Co(CO)(NO)_ads → Co(NO)_ads + CO_ads on the Co/Si-terminated (100) face of CoSi (areal density of preadsorbed Si = 15.4 nm⁻²), A = 1.17 nm² by RPBE//rev-vdW-DF2 (remark: this method puts whole depositions too far uphill; the surface itself rearranges; the layer rearranges into a higher form than its reference, and a lower one may exist) -> reaction energy E_rxn, non-interacting separate adsorbates -0.01 eV